Simulation summary

Within harmonic transition-state theory on rev-vdW-DF2, Ir(cyclo[C(CH<sub>2</sub>)CHCHCHCH])* → Ir* + cyclo[C(CH<sub>2</sub>)CHCHCHCH]* on Ir(211) with 3.7 O/nm² preadsorbed (periodic surface cell of 1.09 square nanometres) (remark: this method missed its lab check on clean surfaces' barriers; the barrier may be far too high, as the path may not begin at the reactant's lowest pose; the layer rearranges into a higher form than its reference, and a lower one may exist; DFT didn't follow the whole path) is found to have a log10 of the rate constant of the forward reaction in s⁻¹ at 200 °C of -5.4, a log10 of the rate constant of the forward reaction in s⁻¹ at 300 °C of -2.3, a log10 of the rate constant of the forward reaction in s⁻¹ at 400 °C of -0.1 and a common logarithm of the rate constant of the back reaction in s⁻¹ per site, at 300 °C and unit coverages of 1.7.
CH<sub>3</sub>CH<sub>2</sub>I* dissociation to C<sub>2</sub>H<sub>5</sub>* + I* on CH<sub>2</sub>CHCHCH<sub>2</sub>/Ru(0001) with 2.0 CH<sub>2</sub>CHCHCH<sub>2</sub> species/nm² (periodic surface cell of 1.02 square nanometres) was studied in harmonic transition-state theory on RPBE//rev-vdW-DF2 (remark: the barrier may be too low, as DFT didn't follow the whole path), where its log10 of the rate constant of the forward reaction in s⁻¹ at 200 °C equals 11.8, its log10 of the rate constant of the forward reaction in s⁻¹ at 300 °C equals 12.1, its log10 of the rate constant of the forward reaction in s⁻¹ at 400 °C equals 12.4 and its common logarithm of the rate constant of the back reaction in s⁻¹ per site, at 300 °C and unit coverages equals 0.8.
Within harmonic transition-state theory on r2SCAN+rVV10//rev-vdW-DF2, CH<sub>3</sub>CH<sub>2</sub>I* → CH<sub>3</sub>CHI* + H* on Rh(111) with 2.5 Me-amd per nm² (1.57 nm² cell, Me-amd: N,N'-dimethylacetamidinate) (remark: the same calculation in rev-vdW-DF2 missed its lab check on clean surfaces' barriers; the barrier may be too high, as the path starts above the reactants' lowest state; the slab's lower magnetic state isn't used) is found to have a log10 of the rate constant of the forward reaction in s⁻¹ at 200 °C of 2.3, a log10 of the rate constant of the forward reaction in s⁻¹ at 300 °C of 3.9, a log10 of the rate constant of the forward reaction in s⁻¹ at 400 °C of 5.0 and a common logarithm of the rate constant of the back reaction in s⁻¹ per site, at 300 °C and unit coverages of 6.9.